interstitial O near the interface of amorphous SiO$_{2}$ on amorphous InGaZnO$_{4}$ (model 2), distance to interface 2 = 0.4 Å, in a-SiO$_{2}$, CN(O) = 2 at q = +2, CN(Si) = 1 and CN(Zn) = 2 at q = -2 by TASK (remark: one site in one model; includes a wider rearrangement of the stack; the same calculation in HSE06 missed its lab check) → thermodynamic charge-state transition energy (0/-1) measured from the valence band top of amorphous InGaZnO$_{4}$ 0.04 eV